Calculated properties

Task: estimate the DFT-r2SCAN result for an In atom (with a share of the trapped electrons; neighbours O at 2.17, 2.17, 2.22 and 2.32 Å; nearest metal Zn at 2.74 Å; 2.77 Å from the defect) at interstitial H (charge -1; as a hydroxyl; nearest metals Zn at 2.4 Å, Zn at 2.5 Å, Zn at 2.7 Å, Zn at 2.8 Å and In at 2.8 Å) in a-InZnO (In:Zn = 1:5) (remark: not checked against measurements; a learned potential made the glass; it may ionize in a larger cell; metals trap two of the electrons, and in HSE06 such forms are almost never as stable as charge +1; includes a lasting rearrangement of the glass; without the cell's charged background, about 0.2 eV higher per unit of positive charge; with the core hole its sign may differ).
Answer: In 1s binding energy shift in the initial-state approximation, relative to the In mean in the pristine film 0.03 eV and defect-induced initial-state shift in the In 1s binding energy of the same atom -0.03 eV

Q: What does optB86b-vdW on r²SCAN geometries give for vacancy-assisted Fe migration in TiB2 (space group #191) (substitutional on the Ti site, paired with a Ti vacancy, chemical potentials limited by the elemental phases or spontaneous vacancy formation, competing compounds neglected) (remark: the same calculation in r2SCAN missed its lab check; may not be converged with the cell's size; diffusion in real samples may be far faster)?
A: The E_a for diffusion, equilibrium c_v, Ti-rich is 10.31 eV and the E_a for diffusion, equilibrium c_v, B-rich is 7.02 eV.

Q: What does DFT-HSE06 give for Se on O's site in cubic Sc2O3 (space group Ia-3) (remark: this charge state isn't settled)?
A: The d_NN(Se–O) at q = +6 is 1.70 angstrom, the displacement of Se from the lattice site in charge state +6 is 2.17 angstrom, the d_NN(Se–O) at q = +4 is 1.75 angstrom, the displacement of Se from the lattice site in charge state +4 is 1.78 angstrom, the d_NN(Se–O) at q = +2 is 1.82 angstrom and the displacement of Se from the lattice site in charge state +2 is 0.78 angstrom.

Q: What does DFT-r2SCAN give for Ga/La co-doped zinc-blende AlN (12.5% Ga and 12.5% La, as fractions of cation sites) (fully relaxed, single Al36Ga6La6N48 SQS) (remark: not checked against measurements)?
A: The relative energy with respect to the wurtzite phase is 28.7 meV per formula unit.

Q: What does BEEF-vdW on rev-vdW-DF2 geometries give for an ordered monolayer of the carboxylic acid C11H5F17O2 (R-COOH → RCOO* + ½ H2, R = 1H,1H,2H,2H-perfluorodecyl) on clean W(110) (remark: this kind of calculation missed its lab check; at one density or more, a carboxylate has bent over, and binds through its carbon too)?
A: The most stable coverage by energy per molecule (among 2.36, 2.83 and 3.54) is 3.54 molecules/nm².

Q: What does DFT-r2SCAN give for P interfacial diffusion along the coincidence boundary between Cu(111) and 3C-SiC(111) terminated by Si (13:9 heterointerface supercell, azimuthal angle 13.9°, misfit strain of -1.4% and -1.4% accommodated in SiC) (remark: this method missed its lab check; an idealized interface; may depend on the cell's width)?
A: The minimum activation energy over directions, referenced to bulk diffusion is 0.75 eV and the activation enthalpy of s·δ·D_gb relative to volume diffusion, lowest-energy direction is -0.19 eV.

Task: estimate the DFT-HSE06 result for interstitial-type N defect near the boundary of a SiO2 layer on Si3N4 (d = 1.1 Å into a-SiO2 (interface 2), coordination 1 N + 1 Si for charge +1 and 3 Si for charge -3) (remark: one site in one model; its depth differs with its charge).
Answer: net spin moment, q = +1 0.00 μ_B, shortest bond length of the N atom, to N, charge state +1 1.227 angstrom and Q(N) from IAO analysis, charge state +1 -0.34 e

Q: What does r²SCAN on HSE06 geometries give for the Sr-Sr pair (SrHf–SrHf) in o-HfO2 (space group #29) (charge 0, spin 1, about C1 symmetry, nucleus: Sr with 8 O at 2.32 to 3.02 Å, part of the defect, 2.32 Å from the atom with the most spin) (remark: the electron may be partly the host's own; the isotropic part lacks core polarization)?
A: The isotropic HFC of ⁸⁷Sr is -14.4 MHz and the dipolar hyperfine coupling constant T of ⁸⁷Sr (A∥ = a_iso + 2T) is -3.46 MHz.

Q: What does ωB97M-V/SMD//B3LYP-D4 give for the aqueous oxidation of the Si-As bond of SiH2(OH)-AsH2 (a cluster model of arsenic-doped silicon) by peracetic acid (3 additional explicit water molecules, 1 M etchant, stepwise oxidation, alternative to the lowest pathway found) (remark: this method missed its lab check)?
A: The Gibbs free energy of activation ΔG‡ at 25 °C for the greatest climb from the reactants or any previously reached minimum is 96.1 kJ/mol.

Q: What does RPBE give for a germanium dangling bond back-bonded to three germanium atoms near the interface of SiO2 with Ge(001) (1.1 Å into the Ge from interface 2, total charge 0, reaction: Ge• + H2O → Ge-OH + H) (remark: one path at one site in one model; the released atom ends up bonded, not free; not checked against measurements)?
A: The energy of the reaction-path starting point relative to the neutral dangling bond and H2O at infinite separation is -0.18 eV and the energy change from the isolated neutral dangling bond and gaseous H2O to the final state is 1.22 eV.

Task: estimate the DFT-r2SCAN result for an In atom (bonded to 6 O; 3.82 Å from the defect) at an O vacancy (charge 0; the missing O was bonded to 2 In and 2 Zn; nearest metals Zn at 1.7 Å, In at 1.8 Å, In at 2.1 Å, Zn at 2.3 Å and Zn at 3.0 Å) in a-InZnO (In:Zn = 1:1) (remark: such values missed their lab check, which had only other elements; a learned potential made the glass).
Answer: ¹¹⁵In quadrupolar coupling constant C_Q 248 MHz and asymmetry parameter η of the electric field gradient tensor 0.37

Q: What does DFT-r2SCAN give for AuSn (space group P63/mmc) (NiAs-type structure, in shear on (10-10) along [-12-10], other stresses relaxed)?
A: The shear-induced dilatation at 21% shear strain is -0.4 %, the shear-induced dilatation at 24.5% shear strain is -0.4 % and the shear-induced dilatation at 28% shear strain is -0.4 %.

Task: estimate the PBEsol (partly with r²SCAN force constants) + T-matrix and Boltzmann transport result for Hf on the Si site (HfSi) in β-Si3N4 (q = -2, w/o free-carrier scattering, directional avg.) (remark: the same calculation in r2SCAN missed its lab check on dopants that give free carriers; the defect's scattering is probably a little low; this method makes the pure crystal's conductivity far too high; a defect's relative effect may be much too large).
Answer: defect density threshold for 10% suppression of κ_ph at room temperature 1.4e+18 cm^-3 and defect density threshold for 50% suppression of κ_ph at room temperature 2.2e+19 cm^-3

Q: What does RPBE//rev-vdW-DF2 give for the reaction Zr(C2H5)Cp2Cl* → Zr(C2H4)Cp2Cl* + H* on Al-terminated D023-ZrAl3(110)?
A: The intrinsic activation energy of the surface step, from the adsorbed reactant is 1.18 eV.

Q: What does rev-vdW-DF2//r²SCAN+rVV10 give for the etch step *Al + *OH + HF(g) + H2O(g) → *Al-F + H2O(g) + H2O(g) (HF turning OH into H2O, with H2O as the proton's relay) on α-Al2O3(0001) hydroxylated to a bridging OH coverage of 15.3 nm⁻² (1.37 nm² slab cell) (remark: not checked against measurements; a lower path may exist; a surface atom is also pulled from its site)?
A: The forward activation barrier starting from the adsorbed reactant is 1.58 eV, the transition-state energy relative to the separated reactants is 0.29 eV and the E_TS − E_products(ads) is 0.42 eV.

Q: What does r²SCAN with half a core hole give for an O atom (neighbours Zn at 1.88 Å (which has 4 O), Zn at 1.89 Å (3 O), Zn at 1.91 Å (4 O); 3.21 Å from the defect) at an O vacancy (charge 0; the missing O was bonded to 1 Ga and 3 Zn; nearest metals Zn at 1.6 Å, Zn at 1.7 Å, Ga at 1.8 Å, Zn at 2.3 Å and Zn at 3.5 Å) in a-GaZnO (Ga:Zn = 1:2) (1 eV broadening, energies calibrated against the measured ZnO peak) (remark: such values missed their lab check; a learned potential made the glass)?
A: The E_onset (O K-edge, σ = 0.25 Mb) is 531.60 eV, the center of gravity of the O K-edge absorption from 528 to 548 eV is 538.95 eV, the O K-edge XAS peak position (1st of 4 peaks) is 533.4 eV, the E_peak (O K-edge XAS, 2nd of 4 peaks) is 534.9 eV, the E_peak (O K-edge absorption, peak 3 of 4) is 536.2 eV and the energy of the 4th of 4 peaks in the oxygen K-edge X-ray absorption spectrum is 542.3 eV.

Task: estimate the binary-encounter-Bethe (BEB) theory on G0W0 levels//ωB97X-D3(BJ) result for gaseous IF6 (name: iodine hexafluoride) (remark: not checked against measurements).
Answer: total ionisation cross section σ_ion for 12 eV electrons 0.0244 Å², total ionisation cross section σ_ion for 15 eV electrons 0.102 Å², total ionisation cross section σ_ion for 20 eV electrons 1.20 Å², total ionisation cross section σ_ion for 30 eV electrons 4.44 Å², total ionisation cross section σ_ion for 50 eV electrons 8.16 Å² and total ionisation cross section σ_ion for 70 eV electrons 9.81 Å²

Task: estimate the ωB97M-V//ωB97X-D3(BJ) result for gaseous BMe2Ph (name: dimethyl(phenyl)borane).
Answer: energy of the optimised cation relative to the vertically ionised molecule -0.36 eV

Q: What does r²SCAN on r²SCAN+rVV10 geometries give for a C atom (in C7H11NTi; bonded to H, 2 C and Ti; one of 5 alike) of the adsorbed product of the step O-H* + O-Ti(C5H5)(NMe2)2* → (O)2Ti(C5H5)(NMe2)* + HNMe2 (earlier: TiCp(NMe2)3 binds at O-H and loses NMe2 as HNMe2) on hydroxylated anatase TiO2(001), with 4.7 terminal OH per nm² (coverage 0.78 per nm²) (remark: the real surface's full reconstruction is left out; the product may have lower forms)?
A: The ground-state Bader charge of C is -0.21 e, the C Bader charge (core-hole state, incl. hole charge) is -1.28 e, the core-hole-induced increase in the adsorbate's Bader electron count (overestimates CT) is 0.21 and the peak-to-peak variation of the initial-state carbon 1s shift among like atoms is 0.26 eV.

Task: estimate the HISS result for an O vacancy with added 2 H near the interface of SiO2 on the polar faces of 4H-SiC (5.0 Å into a-SiO2 from interface 1 (a-SiO2 on Si-face (0001) 4H-SiC)) (remark: one site in one model; one charge is only metastable; the passivant doesn't stay bonded at the defect; the same calculation in HSE06 missed its lab check).
Answer: +4/+2 trap level above the valence band edge of 4H-SiC -1.07 eV, +3/+2 trap level above the valence band edge of 4H-SiC -2.28 eV and +1/0 trap level above the valence band edge of 4H-SiC -2.01 eV

Q: What does r²SCAN+rVV10 give for Ti_Mo–V_Te complex in free-standing monolayer 2H-MoTe2 (remark: a lower bound, as the guest's own compounds aren't counted; not checked against measurements)?
A: The formation energy E_f of the neutral defect in the Mo-rich limit, relative to hcp Ti is 1.16 eV and the formation energy E_f of the neutral defect in the Te-rich limit, relative to hcp Ti is 0.83 eV.

Q: What does r²SCAN on r²SCAN+rVV10 geometries give for the reaction Ge-S + NH3 → Ge-NH2 + H-S of one molecule with one Ge-S bond in GeS2 in the amorphous state (attack at the Ge of one GeS4 unit, 2.21 Å bond taken as typical, leaving S shared by 2 Ge with a bridging angle of 99°) (remark: the same calculation in r2SCAN+rVV10 missed its lab check on reaction energies; a learned potential made the glass)?
A: The energy of the product minus that of the free molecule plus the empty glass is 0.73 eV.

Q: What does LAK on r²SCAN geometries give for an O atom (bonded to 2 Ga and 1 Zn; 2.53 Å from the defect) at interstitial H (charge -1; as H on metal; nearest metals Zn at 1.7 Å, Ga at 1.7 Å, Ga at 2.6 Å, Ga at 2.6 Å and Ga at 3.3 Å) in a-GaZnO (Ga:Zn = 5:1) (remark: such values missed their lab check; a learned potential made the glass; usually not the lowest form at this charge)?
A: The nuclear quadrupole coupling constant C_Q of ¹⁷O is 4.70 MHz.

Q: What does DFT-HSE06 give for Br on the S site (BrS) in 2H-MoS2 (remark: this method missed its lab check)?
A: The charge-state transition level (1+/0) under the CBM is 0.48 eV.